DFT results

Crystal	Space group	Case	Method	Remark	Result
monoclinic ordered Zr0.5Ti0.5Te2	P2/m, no. 10	-2.4% biaxial strain in the (100) plane	rev-vdW-DF2	-	volume 27.2 Å³/atom
C3H6S	P21/c	-	rVV10	doubtful	hole mass (harmonic mean over directions) 3.787 m_e